Q: What does DD-r2SCANH give for rock salt AgI?
A: The calculated bandgap energy is 2.17 eV.
In the lab, AgI (wurtzite, P63mc) shows a band gap of 2.8 eV (300 K).

Task: estimate the WC result for KBC in P6_3/mmc, No. 194 (remark: doubtful: the gap is so narrow that the bands may be crossed or inverted).
Answer: calculated smallest direct gap 0.833 eV

Q: What does PBEsol+D3(BJ)-ATM give for VPt in P4/mmm (+2% uniaxial strain along [001], other dimensions held)?
A: The electronic density of states near the Fermi level (within about 0.2 eV) is 0.679 states/eV per atom, the Fermi-surface average of v_F is 4.737 10⁵ m/s, the strain energy is 7.589 meV per atom and the axial stress under uniaxial loading (tensile positive) is 9.264 GPa.

Q: What does PET-OMat-S (machine-learned potential) give for InGa3P2As2 in R3m, No. 160?
A: The V/N is 23.7 Å³ per atom.

Task: estimate the DFT-PBEsol result for SrAg2PbGe in Imm2 (remark: without LO-TO splitting).
Answer: highest Γ-point phonon frequency 208 cm⁻¹

Task: estimate the DFT-HSE06 result for Cu2TlGaS4 in I-4, No. 82.
Answer: calculated bandgap energy 1.06 eV

Task: estimate the DFT (LDA) result for Mg2TiCu in I4/mmm.
Answer: calculated bandgap energy 0.00 eV

Q: What does DFT-PBEsol give for NaLi2GaI4 in I4/mmm, No. 139?
A: The V/N is 29.9 Å³ per atom.

Task: estimate the DFT-r2SCAN result for Zr2Ta3Ir in R-3m, No. 166.
Answer: electrical resistivity at 300 K 18.2 uOhm cm

Task: estimate the DFT-HSE06 result for Cs2LiIrCl6 in Fm-3m.
Answer: E_f -1.52 eV per atom

Task: estimate the DFT-r2SCAN result for NbAgCo3Ni in R3m, No. 160.
Answer: calculated bandgap energy 0.00 eV

Task: estimate the DFT-r2SCAN result for SrInAgSe3 in Cmcm, No. 63.
Answer: CBM effective mass 0.11 mₑ